According to LAK on r²SCAN geometries, a Ga atom (bonded to 4 O; 3.63 Å from the defect) at an O vacancy (charge +2; the missing O was bonded to 1 Ga and 2 Zn; nearest metals Ga at 2.0 Å, Ga at 3.0 Å, Zn at 3.0 Å, Zn at 3.0 Å and Ga at 3.1 Å) in a-InGaZnO4 (cooling rate 270 K/ps) (remark: such values missed their lab check; a learned potential made the glass; includes a lasting rearrangement of the glass) has a C_Q (e²qQ/h) of ⁷¹Ga of 12.5 MHz.